Simulation summary

According to HSE06, interstitial vanadium next to gold at a substitutional site in Si (silicon) (charge +2, spin 1, about C2v symmetry, nucleus: V with 9 Si at 2.45 to 2.77 Å and 1 Au at 2.75 Å, part of the defect and with the most spin) (remark: not checked against measurements) has a quadrupole coupling eQVzz/h of ⁵¹V of 3.31 MHz and a field-gradient asymmetry η of 0.40.